When the removal of one surface atom as ZnF2(g) on initially clean wurtzite ZnO(10-10) surface after adsorption of 8.9 HF molecules per nm² (surface unit cell of 1.34 nm²) is calculated with RPBE//r2SCAN+rVV10 (remark: not checked against measurements; a rebuilt layer, which a real surface needn't reach; an upper bound), the lowest removal energy found among the sites, with any ligands supplied by the surface is 1.69 eV. When the removal of one surface atom as SiF(g) on HF/Si(100) at a coverage of 3.4 HF per nm², starting from the clean p(2×2) buckled-dimer surface (surface unit cell of 1.18 nm²) is calculated with r2SCAN+rVV10 (remark: not checked against measurements; an upper bound), the lowest removal energy found among the sites, with any ligands supplied by the surface is 6.25 eV. We ran r2SCAN+rVV10 on the removal of one surface atom as TiCl4(g) on initially bare rutile TiO2(110), after adsorbing 5.2 HCl per nm² (1.15 nm² cell) (remark: not checked against measurements; a rebuilt layer, which a real surface needn't reach; an upper bound; sensitive to the slab's thickness) and found that its lowest removal energy found among the sites, with any ligands supplied by the surface is 4.18 eV. When the removal of one surface atom as GaF3(g) on rearranged form of bare β-Ga2O3(010), after replacing 2.9 O per nm² by 2 F each (1.37 nm² cell) is calculated with HSE06//r2SCAN+rVV10 (remark: not checked against measurements; a rebuilt layer, which a real surface needn't reach; an upper bound), the lowest removal energy found among the sites, with any ligands supplied by the surface is 5.70 eV.